N12-SX run on ilmenite NiTiO₃ finished: strong-absorption edge at α = 10 × 10⁴ cm⁻¹ = 4.009 eV, optical reflectivity at a wavelength of 589 nm = 16.65 %, index of refraction at 589 nm = 2.379, extinction coefficient at 589 nm = 0.000, index of refraction at 193 nm = 2.334, extinction coefficient at 193 nm = 0.952
SCAN run on RbMgBO3 [P213], neutral B interstitial, 24-atom cell finished: strong-absorption edge at α = 10 × 10⁴ cm⁻¹ = 5.236 eV, optical reflectivity at a wavelength of 589 nm = 6.975 %, index of refraction at 589 nm = 1.718, extinction coefficient at 589 nm = 0.004, index of refraction at 193 nm = 1.765, extinction coefficient at 193 nm = 0.248